ZrNi2Al5 (space group #139) by r2SCAN meta-GGA -> phonon-limited resistivity at 300 K along the best direction in r2SCAN 11.41 μΩ cm, ratio of the highest to the lowest resistivity by direction in r2SCAN 2.22, phonon-limited resistivity at 77 K by Ziman's formula in r2SCAN 1.60 μΩ cm, rise of the phonon-limited resistivity with temperature at 300 K in r2SCAN 0.388 % per K, Drude lifetime of the electrons at 300 K in r2SCAN 19.9 fs, plasma energy in r2SCAN 4.20 eV
lanthanum nickel borocarbide (LaNi2B2C) (space group #139) by r2SCAN meta-GGA -> phonon-limited resistivity at 300 K along the best direction in r2SCAN 14.64 μΩ cm, ratio of the highest to the lowest resistivity by direction in r2SCAN 1.68, phonon-limited resistivity at 77 K by Ziman's formula in r2SCAN 2.05 μΩ cm, rise of the phonon-limited resistivity with temperature at 300 K in r2SCAN 0.411 % per K, Drude lifetime of the electrons at 300 K in r2SCAN 13.8 fs, plasma energy in r2SCAN 4.58 eV
ThAu2Si2 (space group #139) by r2SCAN meta-GGA -> phonon-limited resistivity at 300 K along the best direction in r2SCAN 27.36 μΩ cm
Li3PdH3 (space group #123) by r2SCAN meta-GGA -> phonon-limited resistivity at 300 K along the best direction in r2SCAN 10.90 μΩ cm, ratio of the highest to the lowest resistivity by direction in r2SCAN 100.16, phonon-limited resistivity at 77 K by Ziman's formula in r2SCAN 1.10 μΩ cm, rise of the phonon-limited resistivity with temperature at 300 K 0.583 % per K, Drude lifetime of the electrons at 300 K in r2SCAN 48.2 fs, plasma energy in r2SCAN 2.50 eV